DFT results

PBE+D3(BJ) predicts that ordered PtSe1.25Te0.75 (space group P3m1, no. 156) (+3% uniaxial strain along [1-100]) has an average DOS within approximately ±0.4 eV of the Fermi level of 0.329 states/eV per atom, a ΔE vs. the undeformed cell of 7.309 meV/atom and a tension-positive uniaxial stress of 3.776 GPa.
DFT-LDA gives In5AlN3Sb3 (space group Pm, no. 6) (on the lattice of Ga5AlN3Sb3) an average DOS within approximately ±0.4 eV of the Fermi level of 0.244 states/eV per atom.
LAK predicts that MoIrSiGe (space group Pmm2, no. 25) has an average DOS within approximately ±0.4 eV of the Fermi level of 0.490 states/eV per atom.
revPBE predicts that ordered HgS0.125Te0.875 (space group Pmmm, no. 47) has an average DOS within approximately ±0.4 eV of the Fermi level of 0.466 states/eV per atom.